Formula & System & Functional & Remark & Relative weight of the specified vibration in the band [%] \\
\hline
hydroxylated α-cristobalite SiO$_2$(101) (single silanols, 4.9 OH/nm²) & band of the skeletal bend at N bonded to two C and Hf (mixed with the rock of CH3 bonded to C; the highest in wavenumber of 3 such; one mode per cell) at the reacting site after the step O-H* + Hf(NEt2)4 → O-Hf(NEt2)3* + HNEt2, 1.6 nm² surface cell & r²SCAN+rVV10 & the product may have lower forms & 32 \\